According to HSE06, GaAl4N2P3 [R3m, No. 160] has a calculated band gap of 0.45 eV.
At the Hartree-Fock level, CaNbVO6 [Cm, No. 8] (+1.5% shear deformation between [010] and [100]) shows an onset of strong absorption (10 per μm) of 12.51 eV, a reflectance at 589 nm of 6.273 %, a refractive index at 589 nm of 1.668, an extinction coefficient at 589 nm of 0.000, a refractive index at 193 nm of 1.740 and an extinction coefficient at 193 nm of 0.000.
According to LDA, CsNa2VSe4 [I-42m, No. 121] has a mean electron effective mass of 0.86 m_e.
According to r2SCAN, Cr4Al11 [P-1, No. 2] ([100] axis strained uniaxially by +3.6%) has a density of states within about 0.4 eV of the Fermi level of 0.376 states/eV per atom, a spin polarisation near the Fermi level of -45.77 % and a largest spin moment on one atom of 2.117 μB.